Simulation summary

Compound & System & Method & Remark & Result \\
\hline
H at the Rh(111)/bilayer graphene coincidence interface & one solute per 0.81 nm² of interface, 13:16 surface-cell match, rotation angle 13.9°, graphene under -1.6% and -1.6% in-plane strain & RPBE+D4 & the same calculation in r2SCAN missed its lab check; an idealized interface, with no sites tried inside the graphene & Rice–Wang ΔW_sep per solute atom (solute on the graphene fracture surface, < 0 if embrittling) 1.81 eV \\
sublimation Cu2(C14H25N2O)2(s) → Cu2(C14H25N2O)2(g) (C14H25N2O has SMILES COC(=NC1CCCCC1)[N-]C1CCCCC1) & crystalline molecular solid, P21/c symmetry, primitive-cell Z = 2 & rev-vdW-DF2 & this method missed its lab check on differences between like compounds & zero-point contribution to ΔH_sub -4.3 kJ mol⁻¹ \\
cleavage of the PtS–S bond in gas-phase PtS₂ & - & r2SCAN-D4//ωB97X-D3(BJ) & not checked against measurements & BDE at 0 K 3.82 eV \\
InGaZnO₄ in the amorphous phase & O atom (bonded to 1 In and 3 Zn at 1.85 to 2.24 Å), defect-free, melt-quenched sample 4 & r2SCAN with semicore states & such values missed their lab check; a learned potential made the glass & ¹⁷O quadrupolar coupling constant C_Q 3.17 MHz \\
OH on 4H-SiC(0001) terminated by one H atom per surface Si atom & coverage 1.02 per nm², reacted: OH2 (with H from the surface, unbound) & r2SCAN+rVV10 & not checked against measurements; other products may be lower & energy of reactive adsorption from the gas phase, negative for exothermic adsorption -1.48 eV \\
CoSi2 & B step (close-packed, with a triangular microfacet) on the (111) surface, fluorite structure, unreconstructed, terrace ending in a whole Si-Co-Si layer, one layer high, from the vicinal (553) surface with terraces 14.1 Å wide, third lowest-energy edge termination in PBEsol at midway chemical potentials, whose least coordinated atom is Co with 4 neighbours, with 1 fewer Si atom per period than the crystal and its terraces would have & PBEsol & the same calculation in r2SCAN+rVV10 missed its lab check & step energy per repeat unit at the midpoint of the pure-element chemical potential limits 1561 meV; step formation energy β per unit length (chemical potentials halfway between the elemental limits) 415.6 meV/Å; step formation energy per period in the Co-rich limit (μ_Co of pure Co) 1124 meV; step formation energy per period in the Si-rich limit (μ_Si of pure Si) 1999 meV \\
m-hafnium oxide & carbon substituting for oxygen paired with nitrogen substituting for oxygen (C_O–N_O), charge +2, spin 1/2, on the O site with 3 Hf at a mean 2.08 Å and the O site with 3 Hf at a mean 2.08 Å, about C1 symmetry, nucleus: O with 4 Hf at 2.11 to 2.32 Å, 3.52 Å from the atom with the most spin & DD-PBE0 on HSE06 geometries & - & ¹⁷O A_iso -6.19 MHz; ¹⁷O dipolar hyperfine coupling T (A∥ = a_iso + 2T) -1.68 MHz; ¹⁷O quadrupole coupling constant -0.62 MHz; local spin population from Voronoi analysis 0.011 electrons \\
gaseous 1,2,4,5-C6H2F4 & name: 1,2,4,5-tetrafluorobenzene & binary-encounter-Bethe (BEB) theory on Hartree-Fock orbitals with an ωB97M-V threshold & not checked against measurements & energy of the electron-impact ionisation cross-section maximum 100 eV \\
β-Si₃N₄(0001) surface with 6.0 NH₂/nm² and 6.0 NH/nm² & reaction N-SiH2I* + N → N-SiHI* + NH (hydrogen abstraction by a radical; following N-H* + SiH2I2 → N-SiH2I* + HI; the grafted Si is bonded to one NH of the surface), simulation box cross-sectional area: 1.50 nm2 & HSE06-D3(BJ)//r2SCAN+rVV10 & - & calculated HOMO–LUMO gap of the thin slab before reaction (including surface states) 4.44 eV; ε_HOMO of the starting slab relative to the vacuum level -5.41 eV; vacuum-aligned lowest empty level of the slab before the surface reaction -0.97 eV; calculated energy gap of the thin slab including surface states at the reaction's saddle point 2.52 eV; calculated band gap of the thin slab after the reaction step (surface states included, any gas-phase product removed) 2.53 eV; post-reaction HOMO level of the slab relative to E_vac (any gaseous by-product removed) -5.42 eV \\
Zr(NMe2)4 adsorbed on fluorinated wurtzite ZnO(10-10), with 11.9 F per nm² & molecular adsorption, coverage 0.50 nm⁻² & rev-vdW-DF2//r2SCAN+rVV10 & not checked against measurements; the surface is metastable, as it has a lower form; a bond of the surface opens & adsorption energy (negative if bound) -2.60 eV \\
the reaction CN* → C* + N* on Ru(10-11) & - & harmonic transition-state theory on optB88-vdW//rev-vdW-DF2 & the same calculation in rev-vdW-DF2 missed its lab check on barriers & lg(k_fwd/s⁻¹) at 200 °C -0.3; lg(k_fwd/s⁻¹) at 300 °C 2.0; lg(k_fwd/s⁻¹) at 400 °C 3.7; log10(k_rev/s⁻¹) at 300 °C, per site at unit coverages -5.3 \\
Ir(111), with a quarter layer of O in fcc hollows (2×2) & C atom (bonded to O and 2 C, and to O of the surface) of intact adsorbed acetylacetone (enol), coverage 0.98 per nm² & r2SCAN ΔSCF on r2SCAN+rVV10 geometries & not checked against measurements; a bond of the surface opens & core-level C 1s binding-energy shift (relative to C bonded to O and 2 C in gaseous Hacac, 1.31, 1.38 and 1.49 Å from its heavy neighbours, after adding the adsorbate-free surface's work function) -0.52 eV; initial-state part of the C 1s shift (relative to C bonded to O and 2 C in gaseous Hacac, 1.31, 1.38 and 1.49 Å from its heavy neighbours, after adding the adsorbate-free surface's work function) 1.69 eV; final-state (screening) part of the C 1s shift (relative to C bonded to O and 2 C in gaseous Hacac, 1.31, 1.38 and 1.49 Å from its heavy neighbours, after adding the adsorbate-free surface's work function) -2.21 eV \\
a free-standing (112) film of 8 cation layers cut from tetragonal (P42/nmc) ZrO2 & indexed on a 3.6 × 3.6 × 5.2 Å cell, with 1 NH3 taken up on each face per 37 Å² cell & r2SCAN on r2SCAN+rVV10 geometries & not checked against measurements; it may have no barrier to the lower form; sensitive to the arrangement of H; only metastable & absolute vacuum-level difference between the two surfaces 0.14 eV \\
the aqueous cleavage of the Si-Si bond of Si(OSiH3)2(SiH3)-SiH3 (a cluster model of silicon under its native oxide) by HF & 3 further explicit waters, etchant at 1 mol/L, associative path & r2SCAN-D4/SMD//B3LYP-D4 & this method missed its lab check & Gibbs free energy of activation ΔG‡ at 25 °C for the greatest climb from the reactants or any previously reached minimum 79.2 kJ mol⁻¹; log10(k_Eyring/s⁻¹) per bond at 25 °C with 1 mol/L etchant -1.1 \\
polar orthorhombic (space group No. 29, Pca2_1) ZrO₂ containing Mo on 12.5% of cation sites and compensating cation-site vacancies on 6.25% of cation sites & σ = 0, single SQS configuration, Zr₂₆Mo₄O₆₄ & r2SCAN+rVV10 & - & mean net Bader charge of Mo 2.82 e; mean net Bader charge of Zr 2.69 e; mean net Bader charge of O -1.27 e \\
germanium-I & lithium on a lattice site (Li_Ge), defect density 1e20 cm-3, -1 charge state, 2 unpaired spins, electron-phonon scattering not included & r2SCAN + T-matrix and Boltzmann transport & this method missed its lab check on dopants that give free carriers; leaves out scattering by the defect's spin or reorientation; rough, as its electronic state depends on the k-points; rough, as an atom is too loosely held to be harmonic & ⟨τ_ph-def⁻¹⟩ at 0.5 THz 0.28 ns⁻¹; ⟨τ_ph-def⁻¹⟩ at 1 THz 7.5 ns⁻¹; ⟨τ_ph-def⁻¹⟩ at 1.5 THz 160 ns⁻¹; ⟨τ_ph-def⁻¹⟩ at 2 THz 110 ns⁻¹; ⟨τ_ph-def⁻¹⟩ at 3 THz 86 ns⁻¹; ⟨τ_ph-def⁻¹⟩ at 4 THz 140 ns⁻¹ \\